Simulation summary

Crystal, Symmetry, Case, Theory, Remark, Result
alpha-cristobalite SiO2 (101) surface carrying 4.9 × 10¹⁴ single silanols/cm², -, "band of the O-H stretch of hydrogen-bonded OH bonded to Si (the higher in wavenumber of 2 such; one mode per cell) at the reacting site after the step O-H* + Hf(OMe)4 → O-Hf(OMe)3* + MeOH, 1.6 nm² cell", rev-vdW-DF2, such values missed their lab check in r2SCAN+rVV10; the product may have lower forms, harmonic wavenumber 3245 cm-1
otherwise H-covered Si(001)-2×1, -, "band of the Ge-H stretch of GeH bonded to Cl and two Si (one mode per cell) at the reacting site before the step Cl* + H* → HCl(g) (with one atom from each of two neighbouring top atoms that aren't dimerised (GeH-Cl and GeH-H); each site atom also has an outer H), 2.4 nm² cell", r2SCAN+rVV10, -, harmonic wavenumber 2059 cm-1; anharmonic wavenumber (Morse estimate) 1978 cm-1; harmonic wavenumber with D in place of H 1465 cm-1
clean (0001) face of α-phase Al2O3, -, "band of the C-H stretch of CH3 bonded to Si (one mode per cell) at the reacting site after the step SiMe3(NMe2) → SiMe3* + NMe2*, 1.4 nm² cell", r2SCAN+rVV10, such values missed their lab check in r2SCAN+rVV10; the product may have lower forms, harmonic wavenumber 3103 cm-1; anharmonic wavenumber (Morse estimate) 2977 cm-1; harmonic wavenumber with D in place of H 2288 cm-1
β-Si3N4(0001) with 6.0 NH2 and 6.0 NH per nm², -, "band of the less bonded N-H stretch of hydrogen-bonded NH2 bonded to Si (one mode per cell) at the reacting site after the step N-H* + Hf(NMe2)4 → N-Hf(NMe2)3* + HNMe2, 1.5 nm² cell", PBEsol, such values missed their lab check in r2SCAN+rVV10; the product may have lower forms, harmonic wavenumber 3455 cm-1
monoclinic HfO2, P21/c, "vacancy of O next to interstitial H, charge -1, at a 4-fold site of O, C1 symmetry, local vibrational mode: the highest of 3", HSE06 at r2SCAN's lattice, -, harmonic wavenumber 1470 cm-1
InGaZnO4 (IGZO), P2/m, "O(i)-Sn(Ga), Ga and Zn ordered in rows, charge -1, Cs symmetry, local vibrational mode: the highest of 2 found about its light atoms, mainly a stretch of Sn-O", r2SCAN, "its lab check passed, but had no case like this; further local modes may be missing", harmonic wavenumber 848 cm-1; harmonic wavenumber (¹⁸O in place of ¹⁶O at the defect's O) 829 cm-1